Within r2SCAN+rVV10, Rb2BaNpS4 [P2/m] is found to have a mean atoms-in-molecules (AIM) charge on Rb of 0.80 e, a mean atoms-in-molecules (AIM) charge on Ba of 1.44 e, a mean atoms-in-molecules (AIM) charge on Np of 2.07 e and a mean atoms-in-molecules (AIM) charge on S of -1.28 e. Within r2SCAN+U, NiGa2CrO6 [C2/c] is found to have a saturation magnetization of 0.44 T and a spin polarization ratio at the Fermi level of 100 %. Within r2SCAN+rVV10 shifted to the HSE06 gap, CsBi2Cl7 [Cmmm] is found to have a direct absorption edge (α = 1 μm⁻¹) of 2.90 eV, a theoretical onset–gap separation (E_onset − E_gap) of 0.30 eV, a direct absorption edge (α = 10 μm⁻¹) of 3.00 eV, an absorption coefficient at 589 nm from direct transitions of 0.00 per μm and an ideal solar cell efficiency for a 0.5 μm thick absorber with direct absorption only of 5.1 %. Within r2SCAN, Zr5CuGe3 [P6_3/mcm] is found to have a reflectance at a wavelength of 450 nm of 45 %, a reflectance at a wavelength of 550 nm of 48 %, a reflectance at a wavelength of 633 nm of 49 % and a reflectance at a wavelength of 650 nm of 49 %.